Q: What does r2SCAN+U give for Ga$_2$O$_9$V$_4$ (C2/c)?
A: The volume is 10.0 Å3/atom.

Task: estimate the r2SCAN result for SrNd2ZnO5 (Pna21) (no spin).
Answer: volume 14.7 Å3/atom

Task: estimate the r2SCAN result for Mn$_2$Pt (P4/mmm).
Answer: volume 14.7 Å3/atom

Q: What does r2SCANh give for O$_6$Rh$_2$W (Pbcn)?
A: The volume is 10.6 Å3/atom.

Q: What does r2SCAN+rVV10 give for Mg$_5$P$_2$Si (C2/c)?
A: The volume is 21.4 Å3/atom.

Q: What does r2SCAN+rVV10 give for Hg$_3$P$_2$ (R-3m)?
A: The volume is 26.7 Å3/atom.

Q: What does r2SCAN+U give for Ni2WO5 (P-1)?
A: The volume is 10.5 Å3/atom.

Task: estimate the r2SCAN result for C$_4$HfZr$_4$ (P2/c).
Answer: volume 14.4 Å3/atom

Task: estimate the HSE06 result for Br$_2$I$_2$RbTl (Pnna).
Answer: volume 47.5 Å3/atom

Task: estimate the r2SCAN result for CoIr$_2$Rh (P4mm).
Answer: volume 13.3 Å3/atom

Task: estimate the r2SCAN+rVV10 result for NiSe$_5$Y$_2$Zn (Cmc2$_1$).
Answer: volume 21.3 Å3/atom

Q: What does r2SCAN give for LaO$_2$Zr (P1)?
A: The volume is 16.7 Å3/atom.

Q: What does r2SCAN+rVV10 give for InO$_6$SbZr (P2$_1$)?
A: The volume is 12.0 Å3/atom.

Q: What does r2SCANh give for CaCu$_2$O$_3$ (C2/c)?
A: The volume is 11.5 Å3/atom.

Task: estimate the r2SCAN+U+rVV10 result for NiO$_3$Sn (Pmn2$_1$).
Answer: volume 10.9 Å3/atom

Task: estimate the r2SCAN+U+rVV10 result for NiCo2SnO6 (R3).
Answer: volume 9.7 Å3/atom